Computed values

formula, space group, system, functional, remark, substitution energy [eV]
orthorhombic Al3Ca4Si, "Pmm2, no. 25", "Zn substituting for Si (ZnSi), 1 in 4", DFT (LDA), doubtful: it includes the strain energy of another functional's geometry, 1.04
tetragonal Cs4O5At, "I4, no. 79", "F substituting for O (FO) (site 2 of 2), 1 in 15", MS-PBEl, doubtful: it includes the strain energy of another functional's geometry, -3.19
CuAl2-type NiTa2, -, "Sn substituting for Ta (SnTa), 1 in 16", DFT-PBEsol, -, 0.29
orthorhombic Sn4La3Ca3, "Amm2, no. 38", "Zr substituting for La (ZrLa) (site 1 of 2), 1 in 9", BEEF-vdW, doubtful: it includes the strain energy of another functional's geometry, 1.55
cubic calcium hexafluoroplumbate(IV), "Fm-3m, no. 225", "In substituting for Pb (InPb), 1 in 4", DFT-PBEsol, -, 0.78
monoclinic SnW3S4Se4, "Pm, no. 6", "As substituting for S (AsS) (site 1 of 4), 1 in 8", DFT (LDA), doubtful: it includes the strain energy of another functional's geometry, 1.92
breyite (monocalcium silicate), "P-1, no. 2", "Sb substituting for Si (SbSi) (site 1 of 3), 1 in 6", DFT-r2SCAN, -, 6.89
monoclinic Ni5Pt2Co2Mn3, "Pm, no. 6", "Ag substituting for Pt (AgPt) (next to 4 Co, 4 Mn, 2 Ni and 2 Pt), 1 in 4", PET-OMat-S (machine-learned potential), -, 1.35
K2MgC2O6, R-3m, "Ag substituting for Mg, 1 in 4", WC, doubtful: it includes the strain energy of another functional's geometry, 6.85
monoclinic In4TlI5, "C2/m, no. 12", "Hg substituting for In (HgIn) (site 2 of 2), 1 in 12", r2SCAN+rVV10, -, 1.00
A15 InNb3, -, "vanadium substituting for In, 1 in 8", DFT-PBEsol, -, -0.29
trigonal In2AuLa3Mg3, "P31m, no. 157", "Al substituting for In (AlIn), 1 in 12", DFT-PBEsol, -, 0.45
gamma-Nb4N3, "I4/mmm, no. 139", "Y substituting for Nb (YNb) (5-fold site), 1 in 20", DFT-HSE06, doubtful: it includes the strain energy of another functional's geometry, -0.38
cubic In2Au, "Fm-3m, no. 225", "Hg substituting for In (HgIn), 1 in 16", DFT-PBEsol, -, 0.34
tetragonal FeW2B2, "P4/mbm, no. 127", "Se substituting for B (SeB), 1 in 12", DFT-PBEsol, -, 4.57
rhombohedral Hf2MgC, "R3m, no. 160", "Si substituting for C (SiC), 1 in 7", DFT-HSE06, -, 2.52
RuFeAl2, Fm-3m, "Pb substituting for Al, 1 in 16", r2SCAN+rVV10, doubtful: it includes the strain energy of another functional's geometry, 2.33
tetragonal Hf3Si2, "P4/mbm, no. 127", "Sn substituting for Si (SnSi), 1 in 12", AM05, doubtful: it includes the strain energy of another functional's geometry, 1.72
Hf3Ti2N5, I4/mmm, "Sn substituting for Hf (site 2 of 2), 1 in 15", r2SCAN+rVV10, doubtful: it includes the strain energy of another functional's geometry, 6.62
BaP3, C2/m, "As substituting for P (3-fold site), 1 in 24", AM05, doubtful: it includes the strain energy of another functional's geometry, 0.35
tetragonal mercuric selenide, "P42/mnm, no. 136", "Ag substituting for Hg (AgHg), 1 in 16", DFT-PBEsol, -, 0.84
tetragonal PbTl4Te3, "I4/mcm, no. 140", "Cl substituting for Te (ClTe) (8-fold site), 1 in 12", DFT-HSE06, doubtful: it includes the strain energy of another functional's geometry, -0.29
monoclinic PdScLa2O6, "C2/m, no. 12", "N substituting for O (NO) (4-fold site), 1 in 18", SevenNet-0 (machine-learned potential), -, 3.95
γ-CuTi-type AgTi, -, "Mg substituting for Ti (MgTi), 1 in 16", DFT-HSE06, doubtful, 0.80